Computed values

When a Pd-on-Al substitution in ordered Ga$_{0.5}$Al$_{0.5}$Sb (P-4m2) (ordered phase of the alloy) is calculated with r2SCAN+rVV10 with HSE06 band edges (remark: a further charge may be stable), the highest stable charge is 0.00 e.

When Cr at an interstitial site in rhombohedral BaTiO$_3$ is calculated with DD-RSH-CAM (remark: a lower state may be missing; a further charge may be stable; this method missed its lab check), the highest stable charge is 6 e and the lowest stable charge is 0.00 e.